First-principles data

Bi3Sb5O4S8 (Imm2) / DFT-LDA (remark: doubtful: it includes the strain energy of another functional's geometry) / Bi2OS2–Sb2OS2 mixing energy (P4/nmm endmembers as reference): -7.404 meV/atom